Simulation summary

Compound	Symmetry	Case	Functional	Remark	Formation enthalpy [eV]
Sr2AuAg3Al4	P-4m2	neutral Al-on-Ag antisite (5-fold site), 30-atom cell, from the pure elements	GGA-PBEsol	-	0.02
ordered Mg0.25Hg0.75Te	Pmn2_1, No. 31	neutral Te on the Hg site (Te_Hg) (site 2 of 2), supercell size: 32 atoms, reference: pure elements	HSE06	-	1.90
Mg5NiO6	C2/m, No. 12	neutral O vacancy defect (Vac_O) (site 2 of 2), supercell size: 36 atoms, reference: pure elements	r²SCAN	-	6.58
Ba2Al	I4/mmm, No. 139	neutral native Ba interstitial (Ba_i), 27-atom supercell, Al-rich conditions	MS-PBEl	doubtful: it includes the strain energy of another functional's geometry	1.22
Cd2Zn4S3Se3	P3m1, No. 156	neutral native S interstitial (S_i), supercell size: 48 atoms, reference: pure elements	r2SCAN+D4	-	1.54
SnGe6Si9	Pm	neutral Li interstitial, 32-atom cell, from the pure elements	PET-OMat-S (machine-learned potential)	-	-0.02
Zr4ZnN3	P63/mmc	neutral Zr vacancy (6-fold site), 48-atom cell, from the pure elements	HSE06	doubtful: it includes the strain energy of another functional's geometry	4.13
Y3AuAl3Si2	P31m, No. 157	neutral Al vacancy defect (Vac_Al), supercell size: 54 atoms, reference: pure elements	HSE06	doubtful: it includes the strain energy of another functional's geometry	0.74
HfTi3Ni3Si5	Pm	neutral Si-on-Ti antisite (next to 3 Ni, 7 Si and 2 Ti), 24-atom cell, from the pure elements	r²SCAN	doubtful: a reported test of magnetic order or of stability may not show what is said of it	-0.09
CdHgZn5Te7	R3m, No. 160	neutral Zn vacancy defect (Vac_Zn) (site 1 of 5), supercell size: 42 atoms, reference: pure elements	GGA-PBEsol	-	2.18
WPd4	R-3m	neutral C interstitial, 35-atom cell, from the pure elements	GGA-PBEsol	-	1.00
Sr4HfO6	R-3c, No. 167	neutral interstitial H (H_i), supercell size: 44 atoms, reference: pure elements	r2SCAN+D3(BJ)	doubtful: it includes the strain energy of another functional's geometry	2.44
ordered ZnS0.5Te0.5	Cm, No. 8	neutral Zn vacancy defect (Vac_Zn) (site 5 of 6), supercell size: 36 atoms, reference: pure elements	HSE06	doubtful: it includes the strain energy of another functional's geometry	3.75
Sc6Ru5Co	Immm, No. 71	neutral Sc vacancy defect (Vac_Sc) (next to 2 Co and 6 Ru), supercell size: 24 atoms, reference: pure elements	HSE06	doubtful: it includes the strain energy of another functional's geometry	5.58
TaW2MoSi8	C2/m	neutral C interstitial, 36-atom cell, from the pure elements	r2SCAN+SOC	doubtful: it includes the strain energy of another functional's geometry	3.96
Sr3LaTaAl3O12	Amm2, No. 38	neutral Sr vacancy defect (Vac_Sr) (site 1 of 2), supercell size: 40 atoms, reference: pure elements	HSE06	doubtful: it includes the strain energy of another functional's geometry	10.41
W3VS7Te	P3m1, No. 156	neutral S vacancy defect (Va_S) (site 4 of 7), supercell size: 36 atoms, reference: pure elements	vdW-DF-C09	doubtful: it includes the strain energy of another functional's geometry	3.92
BaPt4In6	P-6m2	neutral In vacancy (11-fold site), 33-atom cell, from the pure elements	PET-MAD-S 1.6 (machine-learned potential)	-	2.03
Si2C	P2/m	neutral C vacancy (next to 1 C), 24-atom cell, Si-rich	r²SCAN	-	3.23
ordered TiPtCuIn0.5Al0.5	P-4m2, No. 115	neutral Ti on the Al site (Ti_Al), supercell size: 32 atoms, reference: pure elements	HSE06	doubtful: it includes the strain energy of another functional's geometry	1.14
SrGd2Al2O7	I4/mmm	neutral O vacancy (site 2 of 3), 48-atom cell, from the pure elements	HSE06	doubtful: it includes the strain energy of another functional's geometry	6.29
Pd12AuIn3	P4/mmm, No. 123	neutral Pd vacancy defect (Vac_Pd) (site 5 of 5), supercell size: 32 atoms, reference: pure elements	BEEF-vdW	doubtful: it includes the strain energy of another functional's geometry	0.80
HfTa3C4	Cmmm, No. 65	neutral Ta on the Hf site (Ta_Hf), supercell size: 32 atoms, reference: pure elements	r2SCAN-L	doubtful: it includes the strain energy of another functional's geometry	1.09
Ba2YB2O6Cl	P2_1/m, No. 11	neutral Ba vacancy defect (Vac_Ba) (15-fold site), supercell size: 48 atoms, reference: pure elements	r2SCAN+D3(BJ)-ATM	-	10.25